DFT results

monoclinic potassium zinc zirconium sulfide K2ZnZrS4 in P2/m
functional: PET-MAD-S 1.6 (machine-learned potential)
lowest optical phonon at the zone centre (negative if imaginary): 30.02 cm⁻¹

Si2SnGe in Cc, +1% uniaxial strain along [001]
functional: SevenNet-0 (machine-learned potential)
lowest optical phonon at the zone centre (negative if imaginary): 75.13 cm⁻¹